Calculated properties

Compound & Symmetry & System & Method & Remark & Result \\
\hline
Rb₂GeBr₂I₂ & I4/mmm & - & PET-OMat-S (machine-learned potential) & - & polycrystalline shear modulus in the Voigt-Reuss-Hill approximation 6.02 GPa; E_VRH 15.72 GPa; elastic constant C11 33.10 GPa; elastic constant C12 6.34 GPa; elastic constant C13 5.30 GPa; elastic constant C33 22.73 GPa \\
PdGeS & Pca2₁ & +0.75% biaxial strain in the (010) plane & DFT-r2SCAN & - & median optical transition energy 2.305 eV; strain energy per atom 1.498 meV atom⁻¹; direction-averaged in-plane stress σip (positive for tension) 1.958 GPa \\
CFN & I4mm & at 4 GPa & rVV10 & without LO-TO splitting & ω_max(Γ) 2288 cm^-1 \\
CsLiHgTe₂ & I4̄m2 & - & DFT-PBEsol & without LO-TO splitting & ω_max(Γ) 274 cm^-1 \\
Al₂SSeTe & Cm & on the lattice of Ga2SSeTe & DFT-r2SCAN & - & elastic-constant Debye temperature TD 259.5 K \\
Nb₃Fe₂Au & P4/mmm & - & PET-OMat-S (machine-learned potential) & - & elastic constant C44 73.29 GPa; ν_VRH 0.362; isotropic aggregate VP 4.931 km/s; S-wave velocity of the polycrystalline material 2.291 km/s; elastic-constant Debye temperature TD 307.8 K \\
In₂Ge₂O₅ & P3̄m1 & - & DFT-r2SCAN & - & electron effective mass m* 0.21 m0 \\
W₂Ru₃Ni & Cm & -2.4% biaxial strain in the (100) plane & DFT-r2SCAN & - & electronic DOS in a window of about ±0.2 eV centered on the Fermi energy 0.947 states/eV per atom; strain energy per atom 17.43 meV atom⁻¹; direction-averaged in-plane stress σip (positive for tension) -7.698 GPa \\